{"formula": "Mg2Pd3Zn", "sg": "P4/mmm", "xc": "GGA-PBEsol", "atomic volume [A^3/atom]": 15}
{"formula": "Mo2Ir3Pt3", "sg": "Pm", "xc": "OFR2", "atomic volume [A^3/atom]": 15}
{"formula": "Al7GaN4P4", "sg": "P1", "xc": "HSE", "atomic volume [A^3/atom]": 15}
{"formula": "MnFe3PtPd", "sg": "Pmm2", "xc": "PET-OMat-S (machine-learned potential)", "atomic volume [A^3/atom]": 13}
{"formula": "LuScAg4O8", "sg": "I-4", "xc": "SevenNet-0 (machine-learned potential)", "atomic volume [A^3/atom]": 12}
{"formula": "Au4Ag2Cd3", "sg": "C2/m", "xc": "GGA-PBEsol", "atomic volume [A^3/atom]": 18}
{"formula": "KHgS", "sg": "C2/m", "xc": "GGA-PBEsol", "atomic volume [A^3/atom]": 28}
{"formula": "ScHfZrZn3", "sg": "I4/mmm", "xc": "PET-MAD-S 1.6 (machine-learned potential)", "atomic volume [A^3/atom]": 18}